| compound | space group | case | method | remark | calculated electronic band gap [eV] |
|---|---|---|---|---|---|
| rhombohedral ordered SrS0.5Te0.5 | R-3m | with the lattice vectors of Ba2STe | DD-r2SCANH | - | 3.42 |
| Rb2PdF3Cl | Amm2 | on the lattice of K2PdF3Cl | HSE06 hybrid DFT | - | 3.55 |
| rhombohedral ordered SnS0.4Se0.4Te0.2 | R3m | +2.4% (10-10) biaxial strain, out-of-plane dimension fixed | DFT-LDA | doubtful: the cells may differ in a second way, such as a distortion that only some of them made, so their differences needn't come from the stated change | 0.30 |
| AuSiAs | R3m | +3% uniaxial strain along [11-20] | HSE06 hybrid DFT | - | 1.24 |
| La3Sb2S | P-3m1 | - | r2SCAN meta-GGA | - | 0.00 |
| trigonal ordered Sc0.5In0.5N | P-3m1 | - | evGW@r2SCAN | - | 1.86 |
| monoclinic Ir2SSe5Zr | Cm | - | HISS | - | 0.00 |
| SnPt3O8 | C2/m | - | M08-SO | - | 5.30 |